crystal; case; method; remark; result
amorphous 5:1:3 indium-gallium-zinc oxide; "In atom (bonded to 6 O; to 5 O without the defect; 2.45 Å from the defect) at interstitial H (charge -1; as a hydroxyl; nearest metals Ga at 2.4 Å, In at 2.4 Å, In at 2.7 Å, Ga at 2.9 Å and In at 2.9 Å)"; LAK on r2SCAN geometries; "such values missed their lab check, which had only other elements; a learned potential made the glass; the structure isn't a minimum in HSE06; metals trap two of the electrons, and in HSE06 such forms are almost never as stable as charge +1; includes a lasting rearrangement of the glass"; quadrupole coupling C_Q of ¹¹⁵In -127 MHz
amorphous In-Ga-Zn oxide (In:Ga:Zn = 1:1:2); In atom (bonded to 5 O at 2.04 to 2.25 Å), defect-free, quenched sample 5; DFT (r2SCAN); "such values missed their lab check, which had only other elements; a learned potential made the glass"; "quadrupole coupling C_Q of ¹¹⁵In -251 MHz; field-gradient asymmetry η 0.41"
amorphous-phase InGaZnO4; "In atom (bonded to 6 O; 3.92 Å from the defect) at an O vacancy (charge +2; the missing O was bonded to 1 In and 3 Zn; nearest metals Zn at 2.0 Å, In at 2.2 Å, Zn at 2.4 Å, Zn at 2.7 Å and Zn at 3.3 Å)"; HSE06 on r2SCAN geometries; "such values missed their lab check, which had only other elements; a learned potential made the glass; includes a lasting rearrangement of the glass"; quadrupole coupling C_Q of ¹¹⁵In -130 MHz
amorphous 4:2:3 indium-gallium-zinc oxide; "In atom (bonded to 6 O; 2.68 Å from the defect) at interstitial H (charge -1; as a hydroxyl; nearest metals Zn at 2.6 Å, In at 2.6 Å, In at 2.7 Å, Ga at 2.8 Å and Ga at 3.1 Å)"; LAK on r2SCAN geometries; "such values missed their lab check, which had only other elements; a learned potential made the glass; it may ionize in a larger cell; metals trap two of the electrons, and in HSE06 such forms are almost never as stable as charge +1"; quadrupole coupling C_Q of ¹¹⁵In 127 MHz
amorphous In-Ga-Zn oxide (In:Ga:Zn = 2:2:1); "In atom (bonded to 5 O; to 6 O without the defect; 2.80 Å from the defect) at interstitial H (charge -1; as a hydroxyl; nearest metals In at 2.5 Å, In at 2.7 Å, Ga at 2.8 Å, In at 2.8 Å and In at 2.9 Å)"; DFT (r2SCAN); "such values missed their lab check, which had only other elements; a learned potential made the glass; metals trap two of the electrons, and in HSE06 such forms are almost never as stable as charge +1"; "quadrupole coupling C_Q of ¹¹⁵In 311 MHz; field-gradient asymmetry η 0.81"
amorphous In2O3; "In atom (bonded to 6 O; to 5 O without the defect; 3.31 Å from the defect) at an O vacancy holding one H (charge +1; as H on metal; the missing O was bonded to 3 In; nearest metals In at 1.6 Å, In at 2.2 Å, In at 2.4 Å, In at 3.1 Å and In at 3.8 Å)"; DFT (r2SCAN); "such values missed their lab check, which had only other elements; a learned potential made the glass; includes a lasting rearrangement of the glass"; "quadrupole coupling C_Q of ¹¹⁵In 149 MHz; field-gradient asymmetry η 0.67"
amorphous 3:1:1 indium-gallium-zinc oxide; "In atom (bonded to 5 O; 3.64 Å from the defect) at an O vacancy holding one H (charge -1; as H on metal; the missing O was bonded to 2 In and 1 Zn; nearest metals In at 1.6 Å, In at 2.1 Å, In at 2.2 Å, Zn at 2.6 Å and Zn at 3.1 Å)"; HSE06 on r2SCAN geometries; "such values missed their lab check, which had only other elements; a learned potential made the glass; it may ionize in a larger cell; metals trap two of the electrons, and in HSE06 such forms are almost never as stable as charge +1"; quadrupole coupling C_Q of ¹¹⁵In 193 MHz
a-InGaO (In:Ga = 3:1); "In atom (bonded to 5 O; 2.65 Å from the defect) at interstitial H (charge -1; as a hydroxyl; nearest metals In at 2.6 Å, In at 2.6 Å, In at 3.2 Å, Ga at 3.2 Å and In at 3.3 Å)"; DFT (r2SCAN); "such values missed their lab check, which had only other elements; a learned potential made the glass; it may ionize in a larger cell; metals trap two of the electrons, and in HSE06 such forms are almost never as stable as charge +1"; "quadrupole coupling C_Q of ¹¹⁵In 177 MHz; field-gradient asymmetry η 0.66"
amorphous In-Ga-Zn oxide (In:Ga:Zn = 10:1:1); "In atom (bonded to 5 O; to 4 O without the defect; 2.52 Å from the defect) at interstitial H (charge +1; as a hydroxyl; nearest metals In at 2.5 Å, In at 2.7 Å, Zn at 2.7 Å, In at 2.9 Å and In at 3.1 Å)"; LAK on r2SCAN geometries; "such values missed their lab check, which had only other elements; a learned potential made the glass; the sign means little, as η is near 1"; quadrupole coupling C_Q of ¹¹⁵In 291 MHz
amorphous 4:1:1 indium-gallium-zinc oxide; "In atom (bonded to 5 O; 2.04 Å from the defect) at an O vacancy (charge +2; the missing O was bonded to 2 In and 2 Zn; nearest metals In at 2.0 Å, Zn at 2.4 Å, In at 2.7 Å, Zn at 2.8 Å and In at 3.4 Å)"; HSE06 on r2SCAN geometries; "such values missed their lab check, which had only other elements; a learned potential made the glass; includes a lasting rearrangement of the glass; the sign means little, as η is near 1"; quadrupole coupling C_Q of ¹¹⁵In 310 MHz
amorphous 3:1:2 indium-gallium-zinc oxide; "In atom (with a share of the trapped electrons; neighbours O at 2.12, 2.15, 2.27 and 2.39 Å; nearest metal In at 2.96 Å; 1.67 Å from the defect) at an O vacancy (charge 0; the missing O was bonded to 2 In and 1 Ga; nearest metals In at 1.7 Å, In at 1.9 Å, Ga at 2.3 Å, In at 3.3 Å and In at 3.7 Å)"; LAK on r2SCAN geometries; "such values missed their lab check, which had only other elements; a learned potential made the glass; it may ionize in a larger cell"; "quadrupole coupling C_Q of ¹¹⁵In 270 MHz; field-gradient asymmetry η 0.36"
amorphous 2:1:1 indium-gallium-zinc oxide; "In atom (with a share of the trapped electrons; neighbours O at 2.14, 2.18, 2.18 and 2.35 Å; nearest metal In at 2.80 Å; 4.04 Å from the defect) at interstitial H (charge -1; as a hydroxyl; nearest metals In at 2.6 Å, In at 2.7 Å, Zn at 2.8 Å, Ga at 2.8 Å and Zn at 3.2 Å)"; HSE06 on r2SCAN geometries; "such values missed their lab check, which had only other elements; a learned potential made the glass; it may ionize in a larger cell; metals trap two of the electrons, and in HSE06 such forms are almost never as stable as charge +1"; "quadrupole coupling C_Q of ¹¹⁵In -233 MHz; field-gradient asymmetry η 0.70"